First-principles data

crystal, space group, system, theory, remark, result
a shorted capacitor of polar (Pca21) Hf0.5Zr0.5O2 (001) between Si-ended CoSi2(001) electrodes, -, "8 cation planes thick, ordered alloy, fluorite-type CoSi2 strained to fit the film, abrupt single-domain model, polarization counted from cubic fluorite, with 1/2 O removed for each outermost cation at its top interface, polarized toward the top interface, at the interface that the polarization points away from", r2SCAN+rVV10, not checked against measurements; the electrode is strained by up to 5.1%, number of contacts per unit area between film O and electrode Si atoms 7.6 per nm²; shortest distance from a film oxygen atom to an electrode silicon atom 1.68 Å; ⟨d⟩ of O(film)–Si(electrode) contacts 1.68 Å; number of contacts per unit area between film Zr and electrode Si atoms 11.4 per nm²; shortest distance from a film zirconium atom to an electrode silicon atom 3.14 Å; ⟨d⟩ of Zr(film)–Si(electrode) contacts 3.30 Å
Co diffusing along the (20-21)[1-210] STGB of hcp Ru, -, -, r2SCAN, this method missed its lab check, migration energy of the substitutional cobalt–ruthenium vacancy complex along [1-210] 1.28 eV; migration energy of the substitutional cobalt–ruthenium vacancy complex along [10-1-4] 2.45 eV
a bilayer of ZrSSe (Se-Zr-S from the bottom) on GaSe sliding from AbbA BcA to AbbA CaB stacking, -, "sites lettered from the bottom, anions in capitals, strained to a common lattice", LDA, not checked against measurements; the LDA lacks long-range dispersion, interlayer binding energy (in AbbA BcA stacking) 11.78 meV/Å²
amorphous InGaZnO4 with 6.9 OH per nm², -, "reaction OH* + HCOOH → O2CH* + H2O (surface group's replacement), 1.16 nm² cell", RPBE//r2SCAN+rVV10, "not checked against measurements; a more strongly bound state lies off this path; one patch of a glass that a learned potential made; the gas binds more strongly elsewhere, from where a barrier would be higher", reactant Ead (negative for exothermic adsorption) -0.41 eV
single W adatom on one layer of pseudomorphic Ru on Ta(110), -, -, PBEsol, "the adatom is metastable, as it's lower once it enters or rearranges the surface; the adatom is partly embedded, or the surface buckles under it; the clean slab's structure differs between functionals; the added element's arrangement is assumed", nearest Ru neighbor distance at the minimum-energy binding site 2.40 Å; height above the topmost atom of the clean surface at the most stable adsorption site 1.02 Å; Bader charge at the most stable site 0.33 e; size of the adatom's Hirshfeld spin moment at its lowest-energy binding site 0.00 μ_B
HI(ads) → H(ads) + I(ads) over Mo(110) at 1.7 nm⁻² C6H6 precoverage, -, surface cell area 1.75 nm², RPBE//rev-vdW-DF2, the clean surface was searched harder than the layer; the clean surface's cell may differ in width; the clean surface's value is doubtful, "TS energy shift, covered minus clean surface, gas-referenced 0.12 eV"
cubic MgO, Fm-3m, "nearest-neighbor v_O–Ti_Mg pair, charge +1, spin 1/2, about C2v symmetry, nucleus: O with 1 Ti at 2.01 Å and 5 Mg at 2.14 to 2.22 Å, 2.01 Å from the atom with the most spin, mean of 2 alike", r2SCAN on HSE06 geometries, -, e²qQ/h for ¹⁷O -0.44 MHz; Voronoi atomic spin population ρ -0.008 electrons
near-interface Y_Hf in an a-HfO2/a-InGaZn4O7 stack, -, "layer: amorphous HfO2, distance from interface 1: 0.7 Å, bonded atoms: 5 O", TASK, one site in one model; shallow levels aren't counted, stable charge state at the a-InGaZn4O7 VBM 1 e; most stable charge state when EF lies at the CBM of a-InGaZn4O7 -1 e
bcc W Σ5 (210)[001] symmetrical tilt grain boundary with Cl impurity, -, "one solute per 0.90 nm² of GB, occupying the most loosely packed W site", r2SCAN, this method missed its lab check; the solute relaxes over 1 Å off that site, E_seg vs. substitutional solute in bulk W (E_seg < 0: segregation favored) -1.96 eV
amorphous In-Zn-O with In:Zn = 5:1, -, "In atom (with a share of the trapped electrons; neighbours O at 2.11, 2.16, 2.34 and 2.53 Å; nearest metal In at 3.01 Å; 1.76 Å from the defect) at an O vacancy (charge 0; the missing O was bonded to 3 In; nearest metals In at 1.8 Å, In at 1.9 Å, In at 2.4 Å, Zn at 3.0 Å and In at 3.8 Å)", HSE06 ΔSCF on r2SCAN geometries, not checked against measurements; a learned potential made the glass, In 3d core-level binding energy shift relative to the In average in the defect-free film -0.41 eV
gas-phase oxidative addition NbHCp2 + CH3OH → NbH2(CH3O)Cp2, -, -, PW6B95-D3(BJ)//ωB97X-D3(BJ), the same calculation in ωB97M-V missed its lab check on transition metals' reaction enthalpies; the path may end in a higher isomer of the product, ΔH_rxn at 298 K -94.3 kJ mol⁻¹
"(0001)-oriented wurtzite-phase ZnO, surface-hydroxylated to 5.6 bridging OH groups/nm²", -, "Al atom (in C2H6Al; bonded to 2 C, and to 2 O of the surface) of reacted AlMe3 (split into C2H6Al (on O) and CH3 (on Zn)), at a coverage of 0.92/nm²", r2SCAN+rVV10, the slab has an unscreened polarization field; other products may be lower, d_min(Al–C) 1.96 Å; maximum bond distance r_max(Al–C) 2.02 Å; length of the shortest bond from aluminum to surface oxygen 1.79 Å; Al-O bond length to surface (max) 1.82 Å; Δz above the uppermost heavy atom of the adsorbate-free surface 1.5 Å